DFT results

| compound | theory | remark | segregation energy from its most stable site in bulk Cu (negative if bound) [eV] |
|---|---|---|---|
| Bi diffusion along the Σ3 (111)[1-10] symmetric tilt grain boundary in fcc Cu | r²SCAN | this method missed its lab check | 0.03 |